DFT results

An iron substitutional on tin (Fe(Sn)) in cubic SnS2 (Fd-3m) (6.25% Fe doping) was studied in DFT (PBEsol), where its total spin magnetic moment of the cell equals 2 μ_B and its largest single-site spin moment (m_max) equals 1.699 μ_B.
A silver substitutional on copper (Ag(Cu)) in monoclinic CuMnBr6 (C2/m) (sublattice concentration 1/4) was studied in HSE06 hybrid DFT, where its total spin magnetic moment of the cell equals 14 μ_B and its largest single-site spin moment (m_max) equals 3.652 μ_B.
Within GAM, a gold substitutional on magnesium (Au(Mg)) in orthorhombic MgZn3Si2O8 (Imm2) (sublattice concentration 1/4) is found to have a total spin magnetic moment of the cell of 1 μ_B and a largest single-site spin moment (m_max) of 0.332 μ_B.
Within BLYP, Ni substituting for Fe in Sc2FePt (Fm-3m) (1 in 8) (remark: doubtful) is found to have a total spin magnetic moment of the cell of 2.298 μ_B and a largest single-site spin moment (m_max) of 0.687 μ_B.